DFT results

GaP (F-43m), P vacancy at the antiphase boundary on (110), after sliding sideways from the ideal structure, charge +1 / PBEsol on rescaled r²SCAN geometries (VASP) (remark: not checked against measurements; the reference site may not be converged) / ΔE_seg (site adjacent to the fault plane, nearest position, negative = segregation favored) -0.661 eV
reaction TaBr₅(g) + SiH₃N(CH₃)₂(g) → Ta(N(CH₃)₂)Br₄(g) + SiH₃Br(g) (ligand exchange) / ωB97X-D3(BJ) / molar activation entropy from infinitely separated reactants along the singlet reaction path at 1 bar and 298 K -208.4 J/(mol K) / vibrational zero-point component of Δ‡H on the singlet PES referenced to the separated reactants 9.2 kJ mol⁻¹
amorphous SiO₂ capacitor with Ru(0001) electrodes and 1.1 excess O atoms per nm², O atom (bonded to 2 Si at 1.62 to 1.67 Å with an angle of 127°; 2.6 Å from the defect's centre; 4.1 Å into the amorphous SiO2 from the electrode's outer plane) at an O vacancy (3.8 Å into the amorphous SiO2 from the electrode's outer plane) in a stack / PBEsol ΔSCF on r²SCAN geometries (remark: atoms' shifts narrowly missed their lab check; one small model of the interface; the shift's zero is unsure by a few tenths of an eV) / O 1s CLS vs. the mean BE 3–5.5 Å from the metal in defect-free a-SiO₂ 0.04 eV / initial-state part of the O 1s XPS chemical shift, measured from the mean line position 3–5.5 Å away from the metal in amorphous SiO₂ with the defect absent 0.01 eV / final-state component of the O 1s CLS vs. the mean line in defect-free a-SiO₂ at 3–5.5 Å from the metal 0.03 eV
monoclinic HfO₂, carbon-for-oxygen substitution, oxygen site having 4 hafnium neighbours, mean distance 2.20 Å, excess of spin-up over spin-down worth 1 μB at charge -1 and 0 μB at charge -2 / DD-r²SCAN (remark: one charge is never the lowest (negative U); such values missed their lab check) / structural relaxation energy of the q = -1 state from the atomic positions of the q = -2 state 1.00 eV / HR factor, q = -1, starting at the q = -2 geometry 27 / effective vibrational quantum ħΩ at charge -1 along the generalized coordinate Q between charge states -1 and -2 31 meV / structural relaxation energy of the q = -2 state from the atomic positions of the q = -1 state 1.02 eV / HR factor, q = -2, starting at the q = -1 geometry 26 / effective vibrational quantum ħΩ at charge -2 along the generalized coordinate Q between charge states -1 and -2 32 meV
wurtzite-structure AlN containing 2.08 at.% lithium and 4.17 at.% silicon relative to total cations, unstressed single-domain crystal, disorder represented by a single Al₄₅Si₂LiN₄₈ quasirandom cell / HSE06 (remark: the same calculation in r2SCAN+rVV10 missed its lab check) / piezoelectric tensor component d33 5.4 pm/V / piezoelectric tensor component d31 -2.2 pm/V / piezoelectric tensor component d15 -2.7 pm/V / effective thin-film piezoelectric constant d33,f, clamped in plane, along c 4.16 pm/V
amorphous indium gallium zinc oxide with an atomic ratio of In:Ga:Zn = 5:1:6, In atom (bonded to 6 O; 2.24 Å from the defect) at interstitial H (charge -1; as a hydroxyl; nearest metals In at 2.2 Å, Zn at 2.4 Å, Zn at 2.5 Å, In at 2.5 Å and In at 2.9 Å) / HSE06 on r²SCAN geometries (remark: such values missed their lab check, which had only other elements; a learned potential made the glass; metals trap two of the electrons, and in HSE06 such forms are almost never as stable as charge +1; includes a lasting rearrangement of the glass) / ¹¹⁵In quadrupolar coupling constant C_Q 157 MHz
SiO₂ (amorphous, 4.1 surface OH per nm²), C atom (in a molecule with no bond to the surface; bonded to 2 C and N) of intact adsorbed aniline, surface coverage 0.69 nm⁻² / PBEsol ΔSCF on r²SCAN+rVV10 geometries (remark: not checked against measurements; one small patch, and a learned potential made the glass; the surface is metastable, as it has a lower form) / C 1s XPS chemical shift with respect to aniline in the gas phase (C bonded to N and 2 C) -0.16 eV
gas-phase dissociation AlH2(OtBu) → AlH(OtBu) + H / CCSD(T)//ωB97X-D3(BJ) (remark: not checked against measurements) / dissociation energy at 0 K 3.60 eV
(Ta, N) co-doped rutile TiO₂ with 1 Ta replacing Ti and 1 N replacing O in 8 formula units, lowest-energy ordering found, stress-free Cm structure, ideal rutile setting with a ≤ b, clamped single-domain response at 0 K / r²SCAN+rVV10 with PBEsol's Born charges and ε∞ (remark: this method missed its lab check; the cell is polar, so this may be a frozen ferroelectric's response; undoped rutile TiO2 comes out much too soft) / dielectric constant along c between fields of ±1 MV/cm 161 / P(1 MV/cm) − P(0) along c in the stiffer sense 12.56 μC cm⁻² / W_st at 1 MV/cm (along c, stiffer sense) 5.87 J/cm³ / change in c-axis polarization on applying 1 MV/cm along c with the softer polarity 15.70 μC cm⁻² / stored energy density W at E = 1 MV/cm (E ∥ c, softer sense) 7.63 J/cm³
elementary step CH₃CH* + O* → CH₂CH* + OH* on Co(0001) / harmonic transition-state theory on optB88-vdW//rev-vdW-DF2 (remark: the same calculation in rev-vdW-DF2 missed its lab check on barriers) / log10 of the forward rate constant in site⁻¹ s⁻¹ at 200 °C and unit coverages 0.4 / log10 of the forward rate constant in site⁻¹ s⁻¹ at 300 °C and unit coverages 2.5 / log10 of the forward rate constant in site⁻¹ s⁻¹ at 400 °C and unit coverages 4.0 / log10 of the reverse reaction rate per site in s⁻¹ at unit coverages and 300 °C 4.4
a-Ga₂O₃, Ga atom (with a share of the trapped electrons; neighbours O at 1.90, 1.95 and 2.06 Å; nearest metal Ga at 2.63 Å; 1.64 Å from the defect) at an O vacancy (charge 0; the missing O was bonded to 2 Ga; nearest metals Ga at 1.3 Å, Ga at 1.6 Å, Ga at 3.0 Å, Ga at 3.5 Å and Ga at 3.7 Å) / LAK ΔSCF on r²SCAN geometries (remark: not checked against measurements; a learned potential made the glass; includes a lasting rearrangement of the glass) / ΔE_B(Ga 2p) with respect to the pristine-film Ga average 0.29 eV
N_O in amorphous Ga-Zn oxide (Ga:Zn = 1:5), at an O position whose bonds to Zn were 1.85, 1.94, 2.02 and 2.44 Å long before the defect was created / HISS (remark: a learned potential made the glass; not checked against measurements, and a related check on crystals missed; one site in one model; includes a lasting rearrangement of the glass) / transition level ε(+1/-1) measured down from the CBM 1.22 eV / transition level ε(+1/-1) measured from the VBM 2.23 eV
alpha-ThSi2-type LaSi₂ / r²SCAN (remark: not checked against measurements) / Si d-state weight in the summed PDOS at E_F 4 %
lead-doped Hf₀.₅Zr₀.₅O₂ in the polar Pca2_1 phase, Pb on 3.12% of cation sites with compensating V_O on 1.56% of O sites, mechanically free, single Zr₁₆Hf₁₅PbO₆₃ SQS, monodomain, long axis as 1, polarization as 3, sign of P taken from the fluorite reference / PBEsol (remark: not checked against measurements) / elastic constant C11 358 GPa / elastic constant C22 357 GPa / elastic constant C33 355 GPa / elastic constant C23 118 GPa / elastic constant C13 108 GPa / elastic constant C12 137 GPa
3C-SiC (F-43m), vacancy of C, 3C polytype, charge +1, spin 1/2, about Cs symmetry / PBEsol on HSE06 geometries (remark: not a gapped ground state in this method) / total spin population on the C atoms 0.28 electrons / total spin population on the Si atoms 0.72 electrons
wurtzite-structure AlN containing 8.33 at.% strontium and 8.33 at.% tin relative to total cations, unstressed single-domain crystal, disorder represented by a single Al₄₀Sr₄Sn₄N₄₈ quasirandom cell / r²SCAN+rVV10 (remark: not checked against measurements) / elastic constant C11 324 GPa / elastic constant C12 128 GPa / elastic constant C13 107 GPa / elastic constant C33 315 GPa / elastic constant C44 94 GPa
reaction Ru(EtCp)(dmpd)* → Ru(dmpd)* + (EtCp)* on Ru(0001) precovered with 7.5 O per nm², 1.59 nm² cell, dmpd: 2,4-dimethylpentadienyl / optB88-vdW//rev-vdW-DF2 (remark: the same calculation in rev-vdW-DF2 missed its lab check on clean surfaces' barriers; DFT didn't follow the whole path; the clean surface's value is doubtful; it binds differently on the clean surface) / transition-state destabilization relative to the clean surface, both energies referenced to the gas (positive = less stable) 0.26 eV
clean Ir(111), Mo atom (bonded to 2 O and 2 Cl, and to 2 Ir of the surface) of intact adsorbed MoO2Cl2, surface coverage 0.98 nm⁻² / RPBE ΔSCF on r²SCAN+rVV10 geometries (remark: its lab check passed, but had no case like this; partly dissociated, with a bond stretched by over 18%; its calibration, in a metal, may not carry over; at best metastable, as a reacted form is lower; less sure for a transition metal in a compound) / Mo 3d5/2 BE (vs. E_F, one-point calibration to experiment) 229.43 eV
CH₃C(C)CH₃ adsorbate on Al₃Ti(110), Al-terminated / optB88-vdW//rev-vdW-DF2 (remark: the same calculation in rev-vdW-DF2 missed its lab check) / formation energy w.r.t. CH₄(g) + H₂(g) 3.26 eV
Heusler ScNi₂Ga, after r2SCAN structural relaxation / PBEsol + Boltzmann transport with a constant relaxation time (remark: the same calculation in r2SCAN missed its lab check on Hall coefficients for a constant mean free path) / ordinary low-field Hall coefficient R_H at 295 K (negative for electrons) 0.737 ×10⁻¹⁰ m³/C
gas-phase dissociative ionization e⁻ + InCl3(NCMe) → InCl2(NCMe) + Cl⁺ + 2 e⁻, NCMe: acetonitrile / ωB97M-V//ωB97X-D3(BJ) (remark: not checked against measurements) / thermochemical threshold E_th(0 K) 16.99 eV
bare TiN(100) versus amorphous SiO2 with 4.1 OH per nm², initial uptake of dicarbonyl(methylcyclopentadienyl)(nitrosyl)molybdenum after the inhibitor acetylacetone (enol) (100 Pa; a layer with a one-molecule gap in each cell wherever it stays), precursor at 10 Pa / transition-state theory on optB88-vdW//r²SCAN+rVV10 (no better than guessing on published processes) (remark: r2SCAN+rVV10 missed its lab check on sticking probabilities; first steps on ideal surfaces, not a film's selectivity; one patch of a glass that a learned potential made; the limits are for a further step that takes 1 s or no time; the slab has a lower form; this approach missed its lab check on selectivity; uptake on TiN(100) is rough) / lower bound of log10 of the TiN(100)-to-SiO₂ uptake-rate ratio at 150 °C -7.6 / log10 of the TiN(100)/SiO₂ uptake rate ratio, upper limit, at 150 °C 3.4
amorphous InGaZnO4 with 6.9 OH per nm², N atom (bonded to 2 C and Hf; accepting an H bond from O; one of 2 alike) of intact adsorbed Hf(NMe2)4, coverage 0.86 per nm² / HSE06 ΔSCF on r²SCAN+rVV10 geometries (remark: not checked against measurements; one small patch, and a learned potential made the glass; the surface is metastable, as it has a lower form) / N 1s XPS peak shift in binding energy, with N bonded to 2 C and one Hf in vapor-phase Hf(NMe2)4 set to zero -0.42 eV
methylated silica glass (SiCOH) with equal numbers of methyl groups and Si atoms (simulation cell Si₂₂C₂₂O₃₃H₆₆), reaction Si-CH3 + H2O → Si-OH + CH4 of one molecule with one Si-CH3 bond, attack on Si bonded to 3 O and 1 C, cleaving one typical 1.84 Å bond to C that carries 3 H and 1 Si, at 109°, 112° and 112° to that bond / r²SCAN+rVV10 (remark: this method missed its lab check on reaction energies; the glass is a bond-switching model) / Gibbs free energy of reaction at 25 °C with the byproduct released to the gas phase and each gas at 1 bar -1.15 eV / Gibbs free energy of reaction at 400 °C with the byproduct released to the gas phase and each gas at 1 bar -1.09 eV / Gibbs free energy of reaction at 900 °C with the byproduct released to the gas phase and each gas at 1 bar -0.99 eV
amorphous indium gallium zinc oxide with an atomic ratio of In:Ga:Zn = 1:4:1, O atom (bonded to 3 Ga; 3.57 Å from the defect) at interstitial H (charge +1; as a hydroxyl; nearest metals In at 2.4 Å, Ga at 2.5 Å, Ga at 2.6 Å, Ga at 2.8 Å and Ga at 3.0 Å) / r²SCAN (remark: not checked against measurements; a learned potential made the glass; without the cell's charged background, about 0.2 eV higher per unit of positive charge; with the core hole its sign may differ) / initial-state O 1s core-level shift (CLS) from the mean O binding energy in the defect-free film -0.49 eV / initial-state O 1s core-level binding energy shift relative to the same atom in the defect-free structure 0.07 eV
the gas-phase reaction PtBr → Pt + Br / a collision-limit estimate on ωB97M-V//PBE0-D3(BJ) (remark: not checked against measurements; spin-orbit coupling is treated only roughly; a ground state's spin is unsure; the program warned about an electronic state) / maximum possible log10 k∞ at 200 °C, k∞ in s⁻¹ -12.6 / maximum possible log10 k∞ at 300 °C, k∞ in s⁻¹ -7.8 / maximum possible log10 k∞ at 400 °C, k∞ in s⁻¹ -4.5
HfZrO4 (Pc), F on O's site next to a vacancy of Zr, polar orthorhombic phase, Hf and Zr in alternate (001) planes, charge -1, on the O site with 2 Hf at 2.04 to 2.13 Å and 1 Zr at 2.17 Å / r²SCAN / net atomic charge from Bader analysis for one Hf atom 2.8 Å from the center of the defect 2.67 e / net atomic charge from Bader analysis for one O atom 3.2 Å from the center of the defect -1.33 e / Bader charge of one O atom 3.3 Å from the defect center (lower value of the 2 types at that distance) -1.35 e / net Bader charge of one oxygen atom located 3.3 Å from the center of the defect, for the higher-valued of 2 kinds of site there -1.28 e / net atomic charge from Bader analysis for one O atom 3.5 Å from the center of the defect -1.33 e / net atomic charge from Bader analysis for one O atom 3.6 Å from the center of the defect -1.25 e
an O vacancy near the interface of monoclinic ZrO2(001) on amorphous SiO2, 0.6 Å into the amorphous SiO2 from interface 1, at a site bonded to 1 Si + 1 Zr / HSE06 (remark: one site in one model; this method missed its lab check) / E(0/-1) − E_V, with E_V of amorphous SiO₂ 5.53 eV / CTL (0/-1) depth below the a-SiO₂ CBM 1.94 eV
two MnP-type NiSi(010) electrodes joined by 12.3 N atoms per nm², sequence from the lowest layer up, close-packed atomic rows parallel to each other / RPBE (remark: the same calculation in r2SCAN missed its lab check; an idealized interface; the parted faces rebuild; a lower structure may exist) / W_sep (weakest cleavage plane) 1.32 J m-2
Ni₂Si (Pnma, #62), nickel vacancy / PBEsol (remark: the same calculation in r2SCAN missed its lab check on diffusion in compounds) / defect formation energy (effective), E_f^eff, for the on-stoichiometry crystal at 300 °C 0.90 eV
bare amorphous Al2O3, reaction Al* + BCl3(g) → [1 B in Al's place]* + AlCl3(g) at a top Al atom (originally bonded to 3 O), 1.11 nm² cell / HSE06-D3(BJ)//r²SCAN+rVV10 (remark: not checked against measurements; one patch of a glass that a learned potential made) / ΔE of the conversion reaction -1.34 eV
hydrogen interstitial (H_i) in amorphous Ga-Zn oxide with Ga:Zn = 5:1, averaged over samples / DD-PBE0 + transition-state theory with r²SCAN prefactors (remark: a learned potential made the glass; the activation energy is too high, to judge by measurements) / effective activation energy of defect diffusion, charge state +1, 100 to 400 °C 1.36 eV